{"formula": "SrCuZnGe2", "case": "(100) slab, about 9 Å thick (on the ordered crystal's own axes), with Ag for the outermost Zn", "xc": "PBEsol", "work function [eV]": 3.84}
{"formula": "(0 0 1) Al2Ge2O7 surface", "sg": "C2/c", "case": "4.6 Å film", "xc": "PBEsol", "electron affinity [eV]": 3.42}
{"formula": "(1 0 0) Mg2Ag2In surface", "sg": "P4/mbm", "case": "11.3 Å film", "xc": "r²SCAN+SOC", "surface energy [J/m²]": 0.88}
{"formula": "LaMnSbO6", "sg": "P312", "xc": "r2SCAN", "largest spin moment on one atom [μB]": 2.814}
{"formula": "ordered Sn0.375Ge0.625Se0.25Te0.75", "sg": "Cm", "case": "Sb on the Te site (site 1 of 6), 1 in 18", "xc": "r2SCAN", "substitution energy [eV]": 0.73}
{"formula": "Mg2CuGa8", "sg": "Cmmm", "xc": "mBEEF", "density of states within about 0.4 eV of the Fermi level [states/eV per atom]": 0.338}
{"formula": "NiO", "sg": "R-3m", "case": "Re on the Ni site, 1 in 14", "xc": "LDA", "net spin moment of the cell [μB]": 0.976, "largest spin moment on one atom [μB]": 1.307}
{"formula": "Ra2TeF2", "sg": "I4/mmm", "case": "As on the Te site, 1 in 5", "xc": "PBEsol+SOC", "net spin moment of the cell [μB]": 0.985, "largest orbital moment on one atom, in size [μB]": 0.191}